First-principles data

At the r²SCAN level, a crystalline IrNb/a-HfO<sub>2</sub> stack (remark: a learned potential made the glass; this method failed its lab check) shows an effective work function of 4.126 eV.
At the HSE level, Zn_Ga at the Pt(311)/GaN(10-10) interface (sheet concentration of 2.02×10¹⁴ atoms/cm²) (remark: this method puts another site lower; an idealized interface; the same calculation in r2SCAN failed its lab check on Si and Ge) shows a shift of the electron barrier (doped less clean) of 0.30 eV.